a-InGaZnO₄, O atom (bonded to 2 In, 1 Ga and 1 Zn; to 1 In, 1 Ga and 1 Zn without the defect; 3.51 Å from the defect) at an O vacancy (charge +2; the missing O was bonded to 1 In, 1 Ga and 2 Zn; nearest metals Zn at 1.9 Å, Ga at 2.1 Å, Zn at 2.5 Å, In at 3.0 Å and Ga at 3.1 Å) | LAK on r2SCAN geometries (remark: such values missed their lab check; a learned potential made the glass; the sign means little, as η is near 1) | quadrupole coupling C_Q of ¹⁷O -2.87 MHz